Simulation summary

Aurivillius-phase SBT (space group Cmc2_1), Cu on the Bi site (Cu_Bi)
functional: HSE
Cu–O nearest-neighbour bond length for charge -1: 1.91 Å
off-center distance of the Cu dopant, charge state -1: 1.05 Å
Cu–O nearest-neighbour bond length for charge -2: 2.01 Å
off-center distance of the Cu dopant, charge state -2: 0.67 Å